We ran rev-vdW-DF2 on the reaction Co(iPr-amd)* + H* → Co* + HiPr-amd* on Al/Co-terminated CoAl(110) (HiPr-amd: N,N'-diisopropylacetamidine, iPr-amd: N,N'-diisopropylacetamidinate) (remark: this method puts whole depositions too far uphill; the program warned about an electronic state) and found that its reaction energy with each species adsorbed separately is 0.64 eV. We ran RPBE//rev-vdW-DF2 on the cleavage of adsorbed TiNBr into adsorbed TiBr and one N adatom on the (N,Ti)-terminated (100) face of TiN (remark: this method puts whole depositions too far uphill) and found that its reaction energy with each species adsorbed separately is 3.11 eV.